Computed values

compound & symmetry & functional & spectral position of the reflectivity minimum [nm] & R at the reflectance dip [%] \\
\hline
niobium(IV) telluride & Fmm2, No. 42 & r²SCAN+rVV10 & 440 & 35 \\